Simulation summary

compound, symmetry, system, theory, result
O1-NiO₂, "P3̄m1, trigonal", at 600 K, r2SCAN+U+rVV10, median group velocity v_g of the heat carriers in the most thermally resistive direction 1.5 km s⁻¹; median lifetime of heat-carrying phonons along the direction of lowest thermal conductivity 18 ps
δ-GaSe, P63mc, at 600 K, r2SCAN+rVV10, median velocity of phonons carrying heat along the best-conducting direction 1.7 km s⁻¹; median relaxation time of heat-carrying phonons along the highest-κ direction 22 ps